Simulation summary

| Crystal | Symmetry | System | Theory | Remark | Result |
|---|---|---|---|---|---|
| Bi2O2Se | I4/mmm | (001) surface | band alignment in G0W0 (on r2SCAN's bands) | about 1.1 eV more on a face of like energy | G₀W₀ band-edge margin for HER at pH 7 -0.84 eV |
| zinc-blende GeSi | F-43m | - | r2SCAN+rVV10 | - | bulk modulus 86 GPa |